DFT (r2SCAN) run on Bi₂Nb₃NiO₁₃PbTl (space group P1) finished: theoretical density = 7.63 g/cc, energy above the lowest-energy combination of other phases = 17 meV per atom, cohesive energy of the solid = 5.44 eV atom⁻¹
r²SCAN, without spin-orbit coupling, over all directions run on HfMg₄N₄ (space group I4̄) finished: electron effective mass m* = 0.43 m_e
r²SCAN+U run on Cs₂HfInO₁₂V₃ (space group P2₁3) finished: calculated E_gap = 3.66 eV
DFT-PBEsol run on cubic SeSn (space group P2₁3) finished: theoretical density = 6.26 g/cc, energy above the lowest-energy combination of other phases = 20 meV per atom; vs expt.: SeSn (orthorhombic, Pnma): density 6.179 g/cm³ (300 K)
r²SCAN+rVV10 run on Ba₄Bi₅Pb (space group C2/m) finished: bulk modulus K = 36 GPa
an optimally tuned hybrid with spin-orbit coupling run on VTcN4H4 (space group Pmma) finished: calculated E_gap = 1.72 eV
DFT (r2SCAN) run on half-Heusler PtSbY, temperature: 300 finished: c-axis κ_lat at 300 K from first-principles Boltzmann transport (r²SCAN) = 4.18 W/m·K
DFT (r2SCAN) run on tetragonal O₃PbTi (space group P4mm) finished: static dielectric constant ε0 = 40.1; vs expt.: static permittivity 200 (ceramic, approximate)
Boltzmann equation in the hybrid HSE06 run on ScMo2O6 (space group P21) (remark: without scattering by spins) finished: anisotropy factor κ_lat(max)/κ_lat(min) at T = 300 K from the BTE with the HSE06 hybrid functional = 1.23, smallest principal value of the HSE06 BTE lattice thermal conductivity tensor at 300 K = 8.69 W/m·K, Tr(κph)/3 at 300 K at the HSE06 level = 9.61 W/m·K
r²SCAN+rVV10 run on Ga₂Se₃Sn (space group P3̄m1), NM calculation finished: cell volume per atom = 26.1 Å³ per atom
hybrid DFT (HSE06) run on CaLiO₆TaTi (space group R3) finished: calculated E_gap = 4.74 eV
DFT (r2SCAN) run on Ca₂O₄Sn (space group Pbca) finished: theoretical density = 4.61 g/cc, energy above the lowest-energy combination of other phases = 43 meV per atom, cohesive energy of the solid = 5.37 eV atom⁻¹
r²SCAN+rVV10 run on MgAlSbTe (space group Pmn21) finished: cell volume per atom = 31.2 Å³ per atom
DFT (r2SCAN) run on O₂Ti (space group C2/m) finished: formation energy per atom = -3.29 eV atom⁻¹; vs expt.: O2Ti (rutile, P42/mnm): formation enthalpy -945 kJ/mol (298.15 K)
DFT (r2SCAN) run on Ti4CN3 (space group R-3m) finished: theoretical density = 5.29 g/cc, energy above the lowest-energy combination of other phases = 11 meV per atom, cohesive energy of the solid = 6.81 eV atom⁻¹, total density of states (TDOS) at EF = 0.35 per eV per atom
DFT (r2SCAN) run on B₆MgSc₂ (space group R3̄m) finished: formation energy per atom = -0.64 eV atom⁻¹
anisotropic Eliashberg theory in PBEsol run on Zr2Nb2In (space group P4/nmm) finished: Tc (aniso. Eliashberg) = 7.9 K
DFT (r2SCAN) run on La2ZnGaN2 (space group P4mm) finished: formation energy per atom = -1.03 eV atom⁻¹
strained cells' levels (r²SCAN, without spin-orbit coupling) run on Zn2GeTe4 (space group I-4), temperature: 600, bands: hse06, carriers: electrons, doping: 19 finished: electron DP constant = 1.0 eV
DFT (r2SCAN) run on LaLiMg₂ (space group Fm3̄m) finished: cell volume per atom = 26.7 Å³ per atom
r²SCAN+rVV10 run on Na3SbSe3 (space group P213) finished: formation energy per atom = -0.99 eV atom⁻¹
DFT (r2SCAN) run on La2NiTe6 (space group Amm2), wavelength: 633, thickness: 10 finished: color coordinate b* = 4, chroma C* = 8, α_sol (flat surface) = 50 %, light transmittance τv of a layer of thickness 10 nm under daylight illumination = 55 %, bandwidth of hyperbolic dispersion = 1.16 eV, 633 nm reflectivity contrast between light polarizations = 23 points
full matrix elements in PBEsol, on HSE06's bands run on cubic K₂O₃Sn₂, carriers: holes finished: μh from full matrix elements = 210 cm² V⁻¹ s⁻¹
r²SCAN+rVV10 run on Ag3Cd3Ga11Te20 (space group R3) finished: cell volume per atom = 30.4 Å³ per atom
r²SCAN+rVV10 run on Bi2O3 (space group Pnma) finished: shear modulus of elasticity = 26.3 GPa, Young modulus = 61.2 GPa; vs expt.: Bi2O3 (β (tetragonal)): Young's modulus 90 GPa (490 nm film on fused quartz, (021) oriented, nanoindentation)
DFT (r2SCAN) run on B₅ThY (011) (space group P2₁/c) finished: specific surface energy = 1.92 J/m2
hybrid DFT (HSE06) run on F₆LuNd (space group Pmc2₁) (remark: 4f levels left out) finished: calculated Eg (direct) = 9.77 eV, calculated band-gap energy (incl. SOC) = 9.36 eV
r²SCAN+D4 run on Ag₂Li₄Te₃ (011̄1) (space group P3̄m1) finished: ionisation energy = 4.43 eV
DFT (r2SCAN) run on SrNiH3 (space group P63/mmc), (10-12) surface, no spin finished: vacuum work function = 3.05 eV
HSEsol run on BrCl₁₆I₂LiRb₄Sn₈Te (space group P1) finished: calculated E_gap = 2.86 eV
DFT (r2SCAN) run on B₈O₃Sc₇ (101̄8) (space group P3̄m1) finished: specific surface energy = 2.29 J/m2
DFT (r2SCAN) run on Hg₄Pt (321) (space group Im3̄m) finished: specific surface energy = 0.70 J/m2